Calculated properties

rSCAN predicts that orthorhombic PtHfSi [No. 44] (remark: doubtful: it includes the strain energy of another functional's geometry) has a formation enthalpy of -1.11 eV/atom.
PBEsol predicts that monoclinic ordered AuTe0.5S1.5 [No. 9] has a formation enthalpy of 0.05 eV/atom.
r2SCAN gives cubic ReTa [No. 221] a formation enthalpy of -0.51 eV/atom.
HSE06 gives cubic TaAlBa2O6 [No. 225] a formation enthalpy of -3.15 eV/atom.
r2SCAN+rVV10 predicts that tetragonal Zn4NiCuPd6 [No. 139] (remark: doubtful: a missing or small moment may come from starting with too little spin, or none) has a formation enthalpy of -0.42 eV/atom.
PBEsol predicts that Lu4NbV3Si4 [I-42m] has a formation enthalpy of -0.62 eV/atom.
r2SCAN predicts that Pt5Au [P4/mmm] has a formation enthalpy of 0.03 eV/atom.
PET-OMat-S (machine-learned potential) predicts that hexagonal Ni2CoZr3Si3 [No. 189] has a formation enthalpy of -0.78 eV/atom.
HSE06 gives rhombohedral Nb4Ti [No. 166] a formation enthalpy of 0.04 eV/atom.
r2SCAN+rVV10 predicts that tetragonal In4Ag2Sc [No. 123] has a formation enthalpy of -0.25 eV/atom.
SevenNet-0 (machine-learned potential) predicts that orthorhombic Nb2Sr2O7 [No. 36] has a formation enthalpy of -2.89 eV/atom.
MACE-MPA-0 (machine-learned potential) predicts that tetragonal YCaSe2 [No. 123] has a formation enthalpy of -1.89 eV/atom.
HSE06 predicts that tetragonal ZnYCdCa [No. 99] (remark: doubtful: it includes the strain energy of another functional's geometry) has a formation enthalpy of -0.34 eV/atom.
HSE06+D3(BJ) predicts that monoclinic ordered SnPtS3Te0.5Se0.5 [No. 8] (remark: doubtful: it includes the strain energy of another functional's geometry) has a formation enthalpy of -0.51 eV/atom.
LDA gives trigonal Ag2CaS2 [No. 164] (remark: doubtful: it includes the strain energy of another functional's geometry) a formation enthalpy of -0.98 eV/atom.
HSE06 predicts that tetragonal Mo5Ti [No. 123] (remark: doubtful: it includes the strain energy of another functional's geometry) has a formation enthalpy of -0.08 eV/atom.
PBEsol gives monoclinic Tl2GeSeTe [No. 11] a formation enthalpy of -0.22 eV/atom.
HSE06 predicts that Sc4PAsSb2 [P2/m] has a formation enthalpy of -1.37 eV/atom.
PBEsol predicts that cubic Cu4ZrIn [No. 216] has a formation enthalpy of -0.16 eV/atom.
WC gives orthorhombic CdMg2Te2Se [No. 36] a formation enthalpy of -0.76 eV/atom.
r2SCAN gives triclinic Cd2Mg4TeSe5 [No. 1] a formation enthalpy of -1.16 eV/atom.
AM05 gives tetragonal AgAuTi4 [No. 123] (remark: doubtful: it includes the strain energy of another functional's geometry) a formation enthalpy of -0.21 eV/atom.
LDA gives orthorhombic ordered CuIn0.5Ga0.5O2 [No. 58] a formation enthalpy of -1.49 eV/atom.
PBEsol predicts that tetragonal CdCuAgSiSe4 [No. 82] has a formation enthalpy of -0.34 eV/atom.
r2SCAN-L predicts that TaNi4 [I4/m] has a formation enthalpy of -0.23 eV/atom.
PBEsol predicts that rhombohedral Lu2SiSe [No. 166] has a formation enthalpy of -1.24 eV/atom.
LDA gives tetragonal RuHf2 [No. 123] a formation enthalpy of -0.53 eV/atom.
AM05 gives cubic ZnLa2Ge [No. 225] a formation enthalpy of -0.49 eV/atom.
PET-OMat-S (machine-learned potential) predicts that monoclinic ordered Ba0.5Ca0.5N2 [No. 5] has a formation enthalpy of -0.55 eV/atom.
PET-MAD-S 1.6+D3(BJ) (machine-learned potential) predicts that monoclinic ordered Hf0.25Zr0.75S2 [No. 6] has a formation enthalpy of -1.89 eV/atom.
LDA gives orthorhombic K4IBrCl2F4 [No. 38] a formation enthalpy of -2.36 eV/atom.
PET-MAD-S 1.6+D3(BJ) (machine-learned potential) gives monoclinic InK4I3Br2 [No. 12] a formation enthalpy of -1.75 eV/atom.